With HISS + one-dimensional multiphonon theory with HSE06 coupling, we obtain for the (H$_{\mathrm{i}}$–B$_{\mathrm{C}}$) defect complex in 4H-SiC (on the quasi-cubic site of C, net spin 1 μB at charge -1 and 0 μB at charge -2) (remark: one charge is never the lowest (negative U); the pair isn't bound at some charges; one vibration describes it poorly; such values missed their lab check badly, and real capture can be far faster) an electron trapping cross-section at 300 K, direct multiphonon mechanism, trap charge -1 before capture of 2.4e-18 cm².
Calculations on the Sr$_{\mathrm{Hf}}$ defect in HfO$_{2}$ (space group Pca2$_{1}$, #29) (net spin 2 μB at charge +2 and 1 μB at charge +1, in a metastable form at charge +1) with HISS + one-dimensional multiphonon theory with HSE06 coupling (remark: the same atoms are lower as another defect; such values missed their lab check badly, and real capture can be far faster) yield a direct MPE hole capture cross section at 300 K (initial charge +1) of 1.9e-16 cm².
Calculations on B on Ga's site next to Be on Ga's site in wurtzite GaN (space group P63mc) (net spin 1 μB at charge 0 and 0 μB at charge -1) with r2SCAN + one-dimensional multiphonon theory with HSE06 coupling (remark: the pair isn't bound at some charges; from an extrapolated curve; other routes probably dominate; such values missed their lab check badly, and real capture can be far faster) yield a direct MPE hole capture cross section at 300 K (initial charge -1) of 1.2e-15 cm².
With DD-r2SCAN + one-dimensional multiphonon theory with HSE06 coupling, we obtain for the Pb$_{\mathrm{Zn}}$ defect in zincite (ZnO) (net spin 0 μB at charge +2 and 1 μB at charge +1) (remark: other routes probably dominate; such values missed their lab check badly, and real capture can be far faster) a direct MPE hole capture cross section at 300 K (initial charge +1) of 4.3e-21 cm².
With HISS + one-dimensional multiphonon theory with HSE06 coupling, we obtain for the Sb$_{\mathrm{Ga}}$ defect in monoclinic Ga$_{2}$O$_{3}$ (on the Ga site with 6 O neighbours at a mean 2.00 Å, net spin 0 μB at charge +2 and 1 μB at charge +1) (remark: one charge is never the lowest (negative U); from an extrapolated curve; near or past the s-wave limit, so it only shows fast capture; such values missed their lab check badly, and real capture can be far faster) an electron trapping cross-section at 300 K, direct multiphonon mechanism, trap charge +2 before capture of 1.1e-12 cm².
Calculations on the (H$_{\mathrm{i}}$–Sc$_{\mathrm{Al}}$) defect complex in wurtzite AlN (space group P6$_{3}$mc, #186) (net spin 1 μB at charge 0 and 0 μB at charge -1) with HSE06 + one-dimensional multiphonon theory (remark: one charge is never the lowest (negative U); other routes probably dominate; such values missed their lab check badly, and real capture can be far faster) yield a direct MPE hole capture cross section at 300 K (initial charge -1) of 1.2e-17 cm², a direct MPE hole capture cross section at 150 K (initial charge -1) of 1.8e-17 cm², a direct MPE hole capture cross section at 450 K (initial charge -1) of 1.3e-17 cm², a direct multiphonon hole capture coefficient at 300 K for the defect in charge state -1 of 1.1e-10 cm³/s and an E$_{a}$ of the hole-capture cross-section σ$_{p}$(T) around 300 K (initial charge state q = -1) of 0.00 eV.
With HSE06 + one-dimensional multiphonon theory, we obtain for the As$_{\mathrm{Al}}$ defect in alpha-Al$_{2}$O$_{3}$ (space group R$\bar{3}$c, #167) (net spin 0 μB at charge +2 and 1 μB at charge +1) (remark: one charge is never the lowest (negative U); from an extrapolated curve; other routes probably dominate; such values missed their lab check badly, and real capture can be far faster) an electron trapping cross-section at 300 K, direct multiphonon mechanism, trap charge +2 before capture of 1.3e-16 cm², an electron trapping cross-section at 150 K, direct multiphonon mechanism, trap charge +2 before capture of 1.6e-16 cm², an electron trapping cross-section at 450 K, direct multiphonon mechanism, trap charge +2 before capture of 2.2e-16 cm², an electron capture coefficient C$_{n}$ at 300 K by direct multiphonon capture, initial charge state +2 of 2.5e-09 cm³/s and a local Arrhenius activation energy of the electron-capture cross-section σ$_{n}$ at about 300 K, trap charge +2 before capture of 0.01 eV.